| Crystal | Space group | Case | experiment | Functional | Result |
|---|---|---|---|---|---|
| rock-salt InN | Fm-3m | (001) surface, 9.3 Å film | bulk InN (P63mc): band gap = 0.7 eV (approximate) | WC | calculated electronic band gap 0.00 eV |
| HfZrCN | #156 | (11-20) slab, 9.6 Å thick | - | r2SCAN meta-GGA | work function 3.57 eV |